| crystal | space group | method | remark | result |
|---|---|---|---|---|
| SnPb2CaS4 | No. 10 | PBEsol | - | shear modulus (VRH average) 32.17 GPa; polycrystalline Young's modulus (Hill) 81.89 GPa; highest Gamma-point phonon wavenumber of the calculated cell 246.7 cm^-1; Voigt-Reuss-Hill Poisson ratio ν_VRH 0.273; longitudinal sound velocity vl (polycrystalline) 4.162 km s⁻¹; transverse acoustic velocity vT in polycrystalline form 2.327 km s⁻¹ |
| La8Sb3As2S3 | No. 12 | MACE-MPA-0 (machine-learned potential) | - | shear modulus (VRH average) 35.48 GPa; polycrystalline Young's modulus (Hill) 89.28 GPa; highest Gamma-point phonon wavenumber of the calculated cell 195.7 cm^-1; excess enthalpy over a mechanical mixture of R-3m La8As5S3 and R-3m La8Sb5S3 29.88 meV/atom; Voigt-Reuss-Hill Poisson ratio ν_VRH 0.258; longitudinal sound velocity vl (polycrystalline) 4.284 km s⁻¹ |
| Nb2TiZrSi8 | No. 21 | PET-OMat-S (machine-learned potential) | - | shear modulus (VRH average) 114.7 GPa; polycrystalline Young's modulus (Hill) 274.5 GPa; highest Gamma-point phonon wavenumber of the calculated cell 405.3 cm^-1; excess enthalpy over a mechanical mixture of F222 TiNbSi4 and F222 ZrNbSi4 2.121 meV/atom; Voigt-Reuss-Hill Poisson ratio ν_VRH 0.197; longitudinal sound velocity vl (polycrystalline) 7.756 km s⁻¹ |
| zinc thioindate | No. 111 | PET-OMat-S (machine-learned potential) | - | shear modulus (VRH average) 21.94 GPa; polycrystalline Young's modulus (Hill) 55.82 GPa; elastic stiffness c11 60.00 GPa; elastic stiffness c12 31.84 GPa; elastic stiffness c13 32.46 GPa; elastic stiffness c33 53.85 GPa |
| Pd6Fe2V | No. 69 | MACE-MPA-0 (machine-learned potential) | - | shear modulus (VRH average) 68.32 GPa; polycrystalline Young's modulus (Hill) 179.6 GPa; Voigt-Reuss-Hill Poisson ratio ν_VRH 0.315; longitudinal sound velocity vl (polycrystalline) 4.973 km s⁻¹; transverse acoustic velocity vT in polycrystalline form 2.586 km s⁻¹; θD from the mean sound velocity 353.6 K |
| dreyerite (bismuth vanadium tetraoxide) | - | r²SCAN | - | shear modulus (VRH average) 37.67 GPa; polycrystalline Young's modulus (Hill) 102.7 GPa; elastic stiffness c11 208.8 GPa; elastic stiffness c12 46.97 GPa; elastic stiffness c13 90.94 GPa; elastic stiffness c33 286.8 GPa |
| SrO3 | No. 41 | MACE-MPA-0+D3(BJ) (machine-learned potential) | - | shear modulus (VRH average) 19.79 GPa; polycrystalline Young's modulus (Hill) 54.09 GPa; Voigt-Reuss-Hill Poisson ratio ν_VRH 0.367; longitudinal sound velocity vl (polycrystalline) 4.914 km s⁻¹; transverse acoustic velocity vT in polycrystalline form 2.253 km s⁻¹; θD from the mean sound velocity 310.4 K |
| Au8In | C2/m | PET-MAD-S 1.6 (machine-learned potential) | - | shear modulus (VRH average) 17.69 GPa; polycrystalline Young's modulus (Hill) 50.38 GPa; Voigt-Reuss-Hill Poisson ratio ν_VRH 0.424; longitudinal sound velocity vl (polycrystalline) 2.801 km s⁻¹; transverse acoustic velocity vT in polycrystalline form 1.016 km s⁻¹; θD from the mean sound velocity 130.6 K |
| Ni10TiTa | No. 12 | SevenNet-0 (machine-learned potential) | - | shear modulus (VRH average) 68.71 GPa; polycrystalline Young's modulus (Hill) 186.5 GPa; highest Gamma-point phonon wavenumber of the calculated cell 269.7 cm^-1; excess enthalpy over a mechanical mixture of Cmmm TaNi5 and Cmmm TiNi5 0.004 meV/atom; Voigt-Reuss-Hill Poisson ratio ν_VRH 0.357; longitudinal sound velocity vl (polycrystalline) 5.609 km s⁻¹ |
| Ti2OsRu3Si2 | Pn-3m | PET-OMAD-S (machine-learned potential) | - | shear modulus (VRH average) 136.4 GPa; polycrystalline Young's modulus (Hill) 345.8 GPa; highest Gamma-point phonon wavenumber of the calculated cell 456.4 cm^-1; excess enthalpy over a mechanical mixture of Fm-3m TiRu2Si and Fm-3m TiOs2Si 0.032 meV/atom; Voigt-Reuss-Hill Poisson ratio ν_VRH 0.268; longitudinal sound velocity vl (polycrystalline) 6.497 km s⁻¹ |
| MnY2SeS3 | No. 166 | PET-OMat-S (machine-learned potential) | - | shear modulus (VRH average) 23.56 GPa; polycrystalline Young's modulus (Hill) 62.61 GPa; highest Gamma-point phonon wavenumber of the calculated cell 300.6 cm^-1; excess enthalpy over a mechanical mixture of Fd-3m Y2MnS4 and Fd-3m Y2MnSe4 3.653 meV/atom; Voigt-Reuss-Hill Poisson ratio ν_VRH 0.329; longitudinal sound velocity vl (polycrystalline) 4.900 km s⁻¹ |
| Hg2Cd2S2SeTe | No. 38 | Stillinger-Weber (force field) | - | shear modulus (VRH average) 24.67 GPa; polycrystalline Young's modulus (Hill) 64.33 GPa; highest Gamma-point phonon wavenumber of the calculated cell 350.1 cm^-1; excess enthalpy over a mechanical mixture of Amm2 Cd4S2SeTe and Amm2 Hg4S2SeTe -0.903 meV/atom; Voigt-Reuss-Hill Poisson ratio ν_VRH 0.304; longitudinal sound velocity vl (polycrystalline) 3.610 km s⁻¹ |
| Na3LaAs2 | C2/m | PBEsol | - | shear modulus (VRH average) 27.41 GPa; polycrystalline Young's modulus (Hill) 67.28 GPa; Voigt-Reuss-Hill Poisson ratio ν_VRH 0.227; longitudinal sound velocity vl (polycrystalline) 4.299 km s⁻¹; transverse acoustic velocity vT in polycrystalline form 2.554 km s⁻¹; θD from the mean sound velocity 293.7 K |
| ordered FeGe0.5Si0.5 | No. 123 | PET-OMat-S (machine-learned potential) | - | shear modulus (VRH average) 85.52 GPa; polycrystalline Young's modulus (Hill) 225.4 GPa; elastic stiffness c11 372.9 GPa; elastic stiffness c12 125.0 GPa; elastic stiffness c13 129.7 GPa; elastic stiffness c33 340.6 GPa |
| Hf6CN5 | No. 12 | MACE-MPA-0 (machine-learned potential) | - | shear modulus (VRH average) 150.9 GPa; polycrystalline Young's modulus (Hill) 383.4 GPa; Voigt-Reuss-Hill Poisson ratio ν_VRH 0.271; longitudinal sound velocity vl (polycrystalline) 5.940 km s⁻¹; transverse acoustic velocity vT in polycrystalline form 3.332 km s⁻¹; θD from the mean sound velocity 485.8 K |
| Pb4Zr3HfMg8 | No. 139 | PET-MAD-S 1.6 (machine-learned potential) | - | shear modulus (VRH average) 35.98 GPa; polycrystalline Young's modulus (Hill) 89.54 GPa; highest Gamma-point phonon wavenumber of the calculated cell 279.3 cm^-1; excess enthalpy over a mechanical mixture of P4/mmm Mg2HfPb and P4/mmm Mg2ZrPb 0.088 meV/atom; Voigt-Reuss-Hill Poisson ratio ν_VRH 0.244; longitudinal sound velocity vl (polycrystalline) 3.935 km s⁻¹ |
| ZnFe5 | No. 65 | MACE-MPA-0 (machine-learned potential) | - | shear modulus (VRH average) 69.63 GPa; polycrystalline Young's modulus (Hill) 184.1 GPa; Voigt-Reuss-Hill Poisson ratio ν_VRH 0.322; longitudinal sound velocity vl (polycrystalline) 5.809 km s⁻¹; transverse acoustic velocity vT in polycrystalline form 2.977 km s⁻¹; θD from the mean sound velocity 432.0 K |
| Ni2Co4PdPt5 | No. 44 | PET-OMat-S (machine-learned potential) | - | shear modulus (VRH average) 93.76 GPa; polycrystalline Young's modulus (Hill) 237.8 GPa; highest Gamma-point phonon wavenumber of the calculated cell 234.7 cm^-1; Voigt-Reuss-Hill Poisson ratio ν_VRH 0.268; longitudinal sound velocity vl (polycrystalline) 4.461 km s⁻¹; transverse acoustic velocity vT in polycrystalline form 2.511 km s⁻¹ |
| RbAuO | I4/mmm | PBEsol | - | shear modulus (VRH average) 12.60 GPa; polycrystalline Young's modulus (Hill) 33.09 GPa; elastic stiffness c11 55.01 GPa; elastic stiffness c12 23.53 GPa; elastic stiffness c13 13.63 GPa; elastic stiffness c33 54.65 GPa |
| NaBC | No. 187 | HSEsol | - | shear modulus (VRH average) 117.7 GPa; polycrystalline Young's modulus (Hill) 278.8 GPa; elastic stiffness c11 528.0 GPa; elastic stiffness c12 80.42 GPa; elastic stiffness c13 1.59 GPa; elastic stiffness c33 232.7 GPa |
| zinc-blende magnesium monosulfide | - | PBEsol+D3(BJ) | - | shear modulus (VRH average) 16.12 GPa; polycrystalline Young's modulus (Hill) 44.35 GPa; elastic stiffness c11 70.78 GPa; elastic stiffness c12 54.09 GPa; elastic stiffness c44 24.98 GPa; Voigt-Reuss-Hill Poisson ratio ν_VRH 0.376 |
| Pt12W2Mo | No. 87 | PET-MAD-S 1.6 (machine-learned potential) | - | shear modulus (VRH average) 109.4 GPa; polycrystalline Young's modulus (Hill) 287.0 GPa; elastic stiffness c11 380.0 GPa; elastic stiffness c12 177.4 GPa; elastic stiffness c13 201.7 GPa; elastic stiffness c33 360.9 GPa |
| Ni5O8 | No. 12 | PBEsol | not the ground state; doubtful | shear modulus (VRH average) 68.89 GPa; polycrystalline Young's modulus (Hill) 181.4 GPa; Voigt-Reuss-Hill Poisson ratio ν_VRH 0.317; longitudinal sound velocity vl (polycrystalline) 6.632 km s⁻¹; transverse acoustic velocity vT in polycrystalline form 3.435 km s⁻¹; θD from the mean sound velocity 545.9 K |
| Pb2Cd2Sn4Te3S5 | Cm | PET-OMat-S (machine-learned potential) | - | shear modulus (VRH average) 12.10 GPa; polycrystalline Young's modulus (Hill) 32.09 GPa; highest Gamma-point phonon wavenumber of the calculated cell 221.2 cm^-1; excess enthalpy over a mechanical mixture of Imma PbCdSn2Te4 and Imma PbCdSn2S4 0.035 meV/atom; Voigt-Reuss-Hill Poisson ratio ν_VRH 0.326; longitudinal sound velocity vl (polycrystalline) 2.803 km s⁻¹ |